{"formula": "U2Ir2Sn", "sg": "P4/mbm", "xc": "DFT (PBEsol)", "electronic DOS in a window of about ±0.4 eV centered on the Fermi energy [states/eV per atom]": 2.111, "near-E_F spin polarization [%]": 45.61, "maximum spin magnetic moment on a single atom [μ_B]": 0.867}
{"formula": "Pt4TiS3Se7", "sg": "Cm", "case": "Se-site Sb (Sb_Se) (site 5 of 7), 7.14% Sb-doped", "xc": "MS-B86bl", "electronic DOS in a window of about ±0.4 eV centered on the Fermi energy [states/eV per atom]": 0.173}
{"formula": "Cr3Si-type SnMo3", "case": "Mo-site Pt (Pt_Mo), site fraction 1/24", "xc": "HSE06 hybrid DFT", "electronic DOS in a window of about ±0.4 eV centered on the Fermi energy [states/eV per atom]": 0.476}
{"formula": "Pd2BaP2", "sg": "Cmme", "case": "Pd-site Pt (Pt_Pd) (4-fold site), site fraction 1/12", "xc": "DFT (PBEsol)", "electronic DOS in a window of about ±0.4 eV centered on the Fermi energy [states/eV per atom]": 0.517}
{"formula": "NiLa2N2", "sg": "I4/mmm", "xc": "optB88-vdW", "electronic DOS in a window of about ±0.4 eV centered on the Fermi energy [states/eV per atom]": 0.420}
{"formula": "Sn2Rh", "sg": "I4/mcm", "case": "Rh-site Hf (Hf_Rh), site fraction 1/8", "xc": "HSE06 hybrid DFT", "electronic DOS in a window of about ±0.4 eV centered on the Fermi energy [states/eV per atom]": 0.332}
{"formula": "Al3Ta5", "sg": "Cmmm", "case": "Ta-site Ti (Ti_Ta) (site 1 of 3), site fraction 1/20", "xc": "mBEEF", "electronic DOS in a window of about ±0.4 eV centered on the Fermi energy [states/eV per atom]": 0.633}
{"formula": "Ru2GeSn", "sg": "P4/mmm", "case": "neutral Sn on the Ge site (Sn_Ge), periodic cell with 32 atoms", "xc": "r2SCAN+SOC", "electronic DOS in a window of about ±0.4 eV centered on the Fermi energy [states/eV per atom]": 0.282}
{"formula": "Au2CuTe4", "sg": "C2/m", "xc": "HISS", "electronic DOS in a window of about ±0.4 eV centered on the Fermi energy [states/eV per atom]": 0.404}
{"formula": "Pt5Ag3", "sg": "Cm", "case": "neutral Pt vacancy (site 3 of 3), 32-atom cell", "xc": "r2SCAN meta-GGA", "electronic DOS in a window of about ±0.4 eV centered on the Fermi energy [states/eV per atom]": 0.699}
{"formula": "rhombohedral Sb", "sg": "R-3m", "xc": "MS-B86bl", "remark": "doubtful: the k-mesh, or the interpolation on it, may be too coarse", "electronic DOS in a window of about ±0.4 eV centered on the Fermi energy [states/eV per atom]": 0.161}
{"formula": "Zr2Hf6C3N5", "sg": "Cm", "case": "neutral C vacancy (V_C) (site 3 of 3), periodic cell with 48 atoms", "xc": "DFT (PBEsol)", "electronic DOS in a window of about ±0.4 eV centered on the Fermi energy [states/eV per atom]": 0.267}